Simulation summary

[HSE06+D3] cassiterite (SnO2): static dielectric constant = 10.8 [measured: static permittivity 13 (cassiterite, natural mineral, dielectric-liquid separation method)]
[HSEsol] orthoferrite TmFeO3: static dielectric constant = 24.4
[PBE0] ZrSiO4 in I41/amd: static dielectric constant = 12.0 [measured: static permittivity 12 (tetragonal)]
[PBEsol+U] CdCl2-type NiI2 (remark: on the crystal relaxed again in that): static dielectric constant = 7.1 [measured: static permittivity 8 (in the basal plane, infrared reflectivity)]